Calculated properties

With r2SCAN meta-GGA, we obtain for Ge at a Σ17(530)[001] STGB of bcc Mo (substituting on the most compressed Mo site, one solute atom per 0.87 nm²) (remark: this method missed its lab check) a segregation energy from a substitutional site in bulk Mo (negative if bound) of -0.50 eV.